First-principles data

Si₃N₄/GaN (polar faces), N atom (bonded to 2 Si at 1.72 Å and 1 Ga at 1.90 Å; 2.8 Å from the defect's centre; 1.2 Å into the amorphous Si3N4 from the interface at the Ga face (0001) of GaN) at an N dangling bond (backed by two Si and one Ga) (charge 0; spin moment 1 μB; 1.3 Å into the amorphous Si3N4 from the interface at the Ga face (0001) of GaN) in a stack by DFT-HSE06 (remark: one small model of the interface; the carrier is trapped on other atoms nearby) → ground-state intrinsic atomic orbital (IAO) charge on the nitrogen atom -1.05 e